## bare monoclinic HfO2(-111), C atom (bonded to 3 H and C; 1.8 Å above the adsorbate-free surface's top heavy atom) of intact adsorbed GaEt3, coverage 0.76 per nm²
HSE06 ΔSCF on r2SCAN+rVV10 geometries results
remark: not checked against measurements
ΔBE(C 1s) vs. C bonded to 3 H and C in GaEt3(g): -0.61 eV

## α-cristobalite SiO₂(101) slab terminated by 2.4 Me3SiO and 2.4 OH groups per nm² of surface, C atom (in CHF2; bonded to H and 2 F, and to C of the surface) of reacted CF2 (turned into CHF2 (with H from the slab, on C)), adsorbed at an areal density of 0.61/nm²
HSE06 ΔSCF on r2SCAN+rVV10 geometries results
remark: not checked against measurements; one of several forms of this termination; other products may be lower
ΔBE(C 1s) vs. gas-phase CF₂ (reference C bonded to 2 F): -3.51 eV

## HfZrO4 (Pc), C on O's site next to interstitial H, polar orthorhombic phase, Hf and Zr in alternate (001) planes, charge -3, on the O site with 2 Hf at 2.13 to 2.25 Å and 2 Zr at 2.13 to 2.26 Å, atom: C with 2 Zr at 2.09 to 2.12 Å, 2 Hf at 2.10 to 2.15 Å and 3 O at 2.67 to 2.71 Å, part of the defect
PBEsol ΔSCF on r2SCAN geometries results
remark: such values missed their lab check
C 1s core-level binding energy shift relative to substitutional C on the O site in charge state -2: -0.02 eV

## Si(100)-p(2×2) (clean, buckled dimers), C atom (bonded to 2 H, and to 2 Si of the surface) of intact adsorbed CH2, adsorbed at an areal density of 0.85/nm²
PBEsol ΔSCF on r2SCAN+rVV10 geometries results
remark: not checked against measurements
ΔBE(C 1s) vs. gas-phase CH₄ (reference C bonded to 4 H): -2.19 eV

## Ru(0001) slab with an ordered (2×2) overlayer of O adatoms in threefold hcp positions (¼ monolayer), C atom (bonded to H, 2 C and Co; one of 5 alike) of intact adsorbed CoCp(CO)2, adsorbed at an areal density of 0.99/nm²
PBEsol ΔSCF on r2SCAN+rVV10 geometries results
remark: not checked against measurements
core-level C 1s binding-energy shift (relative to C bonded to H, 2 C and Co in gaseous CoCp(CO)2, after adding the adsorbate-free surface's work function): -1.07 eV

## hydroxylated α-Al₂O₃(0001) termination with 15.3 μ-OH/nm², C atom (bonded to H, O and 2 C) of intact adsorbed AlMe2(OiPr), adsorbed at an areal density of 0.73/nm²
r2SCAN ΔSCF on r2SCAN+rVV10 geometries results
remark: not checked against measurements
ΔEB(C 1s) relative to C bound to H, O and 2 C in the free Me2Al(OiPr) molecule: -1.37 eV
initial-state part of the C 1s shift (relative to C bonded to H, O and 2 C in gaseous AlMe2(OiPr)): -0.59 eV
final-state (screening) part of the C 1s shift (relative to C bonded to H, O and 2 C in gaseous AlMe2(OiPr)): -0.78 eV

## bare NiAl(110) surface, C atom (bonded to 3 H and C) of intact adsorbed acetic acid, adsorbed at an areal density of 1.08/nm²
RPBE ΔSCF on r2SCAN+rVV10 geometries results
remark: not checked against measurements; at best metastable, as a reacted form is lower; the hole is probably overscreened in this small cell; a charge-transfer final state, so the main line may lie higher
C 1s binding energy shift with respect to C bound to 3 H and another C in gaseous AcOH (adsorbate-free surface's work function added): -0.52 eV

## clean C54-TiSi₂(001) slab, C atom (bonded to H and 2 C; one of 2 alike) of intact adsorbed HfCp(NMe2)3, adsorbed at an areal density of 0.64/nm²
r2SCAN ΔSCF on r2SCAN+rVV10 geometries results
remark: not checked against measurements; the thin slab distorts; the surface is metastable, as it has a lower form; partly dissociated, with a bond stretched by over 18%
core-level C 1s binding-energy shift (relative to C bonded to H, 2 C and Hf in gaseous HfCp(NMe2)3, after adding the adsorbate-free surface's work function): -1.89 eV
initial-state part of the C 1s shift (relative to C bonded to H, 2 C and Hf in gaseous HfCp(NMe2)3, after adding the adsorbate-free surface's work function): 0.26 eV
final-state (screening) part of the C 1s shift (relative to C bonded to H, 2 C and Hf in gaseous HfCp(NMe2)3, after adding the adsorbate-free surface's work function): -2.15 eV

## 4H-carborundum, interstitial W, 4H polytype, charge +2, atom: C with 3 Si at 1.85 to 1.93 Å and 1 W at 2.09 Å, 2.1 Å from the defect
r2SCAN ΔSCF results
remark: such values missed their lab check
C 1s binding energy shift with respect to the corresponding site in the pristine bulk: 0.97 eV
C 1s core-level shift with respect to the site-averaged pristine bulk value: 0.94 eV
initial-state term of ΔEB(C 1s) (defective minus perfect crystal, same site): 1.59 eV
final-state contribution to the C 1s core-level shift relative to the same site in the perfect crystal: -0.62 eV

## β-Si₃N₄(0001) termination carrying 6.0 NH₂ + 6.0 NH per nm², C atom (in C10H14IrO4; bonded to H and 2 C; one of 2 alike) of the adsorbed product of the step N-H* + Ir(acac)3 → N-Ir(acac)2* + Hacac, adsorbed at an areal density of 0.67/nm²
PBEsol ΔSCF on r2SCAN+rVV10 geometries results
remark: not checked against measurements; the product may have lower forms; less sure, as electrons probably drifted into a level that the hole pulls down
core-level C 1s binding-energy shift (relative to C bonded to H and 2 C in gaseous Ir(acac)3): -0.78 eV

## pristine Mo(110), C atom (bonded to 3 H and C) of intact adsorbed acetic acid, adsorbed at an areal density of 0.89/nm²
RPBE ΔSCF on r2SCAN+rVV10 geometries results
remark: not checked against measurements
C 1s binding energy shift with respect to C bound to 3 H and another C in gaseous AcOH (adsorbate-free surface's work function added): -1.91 eV

## bare RuAl(110) surface, C atom (bonded to 2 H and 2 C; one of 2 alike) of intact adsorbed BuSH, adsorbed at an areal density of 1.00/nm²
PBEsol ΔSCF on r2SCAN+rVV10 geometries results
remark: not checked against measurements; at best metastable, as a reacted form is lower; the hole is probably overscreened in this small cell; a charge-transfer final state, so the main line may lie higher
core-level C 1s binding-energy shift (relative to C bonded to 2 H and 2 C in gaseous BuSH, 1.52 and 1.53 Å from its heavy neighbours, after adding the adsorbate-free surface's work function): -0.56 eV

## bare Ir(111), C atom (bonded to 3 H and N; one of 6 alike) of intact adsorbed SiH(NMe2)3, coverage 0.98 per nm²
PBEsol ΔSCF on r2SCAN+rVV10 geometries results
remark: not checked against measurements; at best metastable, as a reacted form is lower
C 1s core-level shift relative to C bonded to 3 H and N in gas-phase SiH(NMe2)3, with the work function of the adsorbate-free surface added: -0.28 eV

## pristine W(110), C atom (in C3H9Si; bonded to 3 H and Si, and to W of the surface; one of 2 alike) of reacted SiHMe3 (split into C3H9Si (on W) and H (on W)), adsorbed at an areal density of 0.88/nm²
RPBE ΔSCF on r2SCAN+rVV10 geometries results
remark: not checked against measurements; other products may be lower
core-level C 1s binding-energy shift (relative to C bonded to 3 H and Si in gaseous SiHMe3, after adding the adsorbate-free surface's work function): -1.31 eV

## bare TiN(100) surface, C atom (bonded to 2 O and C, and to N of the surface) of intact adsorbed tBuCOOH, adsorbed at an areal density of 0.86/nm²
PBEsol ΔSCF on r2SCAN+rVV10 geometries results
remark: not checked against measurements; at best metastable, as a reacted form is lower; the hole is probably overscreened in this small cell
core-level C 1s binding-energy shift (relative to C bonded to 2 O and C in gaseous tBuCOOH, after adding the adsorbate-free surface's work function): -3.16 eV

## bare GaN(10-10) surface, C atom (in C2H5O; bonded to 3 H and C) of reacted EtOH (split into C2H5O (on Ga) and H (on N)), adsorbed at an areal density of 1.01/nm²
r2SCAN ΔSCF on r2SCAN+rVV10 geometries results
remark: not checked against measurements; other products may be lower
core-level C 1s binding-energy shift (relative to C bonded to 3 H and C in gaseous EtOH): -1.32 eV
initial-state part of the C 1s shift (relative to C bonded to 3 H and C in gaseous EtOH): 0.52 eV
final-state (screening) part of the C 1s shift (relative to C bonded to 3 H and C in gaseous EtOH): -1.84 eV

## clean NiSi(010) slab (Miller indices referred to the Pnma cell with b shortest), C atom (bonded to 2 O, and to Si of the surface) of intact adsorbed CO2, adsorbed at an areal density of 0.89/nm²
RPBE ΔSCF on r2SCAN+rVV10 geometries results
remark: not checked against measurements; the thin slab distorts; the surface is metastable, as it has a lower form
C 1s binding energy shift relative to C bonded to 2 O in gas-phase CO₂, with the work function of the adsorbate-free surface added: -6.22 eV

## Si₀.₅Ge₀.₅(100)-(2×1) with the dangling bond of every dimer atom saturated by one H, C atom (in CH3In; bonded to 3 H and In) of reacted InMe3 (split into CH3In (on Ge) and 2 × CH3 (on Si)), adsorbed at an areal density of 0.82/nm²
r2SCAN ΔSCF on r2SCAN+rVV10 geometries results
remark: not checked against measurements; one random arrangement of the alloy; other products may be lower
chemical shift ΔEb of the C 1s core level relative to C with 3 H and one In as bonded neighbours in an isolated In(CH3)3 molecule: -1.04 eV
initial-state part of the C 1s shift (relative to C bonded to 3 H and In in gaseous InMe3): 0.84 eV
final-state (screening) part of the C 1s shift (relative to C bonded to 3 H and In in gaseous InMe3): -1.88 eV

## bare Cu(111), C atom (in C2H6N; bonded to 3 H and N; one of 2 alike) of the adsorbed product of the step SiMe3(NMe2) → SiMe3* + NMe2*, coverage 1.14 per nm²
r2SCAN ΔSCF on r2SCAN+rVV10 geometries results
remark: not checked against measurements; the product may have lower forms
shift in carbon 1s binding energy, after adding the work function of the surface without adsorbate, from that of C bonded to 3 H and one N in N,N-dimethyltrimethylsilylamine vapour: -1.38 eV
initial-state contribution to the C 1s core-level shift relative to C bonded to 3 H and N in gas-phase SiMe3(NMe2), with the work function of the adsorbate-free surface added: 1.11 eV
C 1s final-state shift relative to C bonded to 3 H and N in gas-phase DMATMS (vacuum-referenced by adding the adsorbate-free surface's work function): -2.49 eV

## a-InGaZnO₄ with OH coverage of 6.9 nm⁻², C atom (bonded to O, and to O and Ga of the surface) of intact adsorbed CO, adsorbed at an areal density of 0.86/nm²
HSE06 ΔSCF on r2SCAN+rVV10 geometries results
remark: not checked against measurements; one small patch, and a learned potential made the glass; the surface is metastable, as it has a lower form; at best metastable, as a reacted form is lower; a bond of the surface opens; less sure, as electrons probably drifted into a level that the hole pulls down
C 1s core-level shift (CLS) from the line of C bound to O in gas-phase CO: -3.94 eV

## hydroxylated m-ZrO₂(-111) at a bridging OH coverage of 4.5 nm⁻², C atom (in C9H24HfN3; bonded to 3 H and N; one of 3 alike) of the adsorbed product of the step O-H* + Hf(NEtMe)4 → O-Hf(NEtMe)3* + HNEtMe, adsorbed at an areal density of 0.75/nm²
HSE06 ΔSCF on r2SCAN+rVV10 geometries results
remark: not checked against measurements; the product may have lower forms
ΔBE(C 1s) relative to C bonded to 3 H and 1 N in Hf(NEtMe)4(g): -0.46 eV